Simulation summary

hcp Hf(10-10) surface (space group #194), 13.7 Å film by PBE => workfunction 3.92 eV; vs experiment: Hf (hcp, P63/mmc): work function = 3.9 eV (photoemission)
Al2GaTi3, (001)-cut slab, about 14 Å thick ({101} on the underlying tetragonal axes) by PBEsol => workfunction 4.19 eV
monoclinic WTaSe4 (space group #8), two-dimensional crystal, 1 layer by PBE => workfunction 5.28 eV
PtMnSb, (110)-cut slab, about 11 Å thick, with Re for the outermost Mn by PBEsol => workfunction 4.83 eV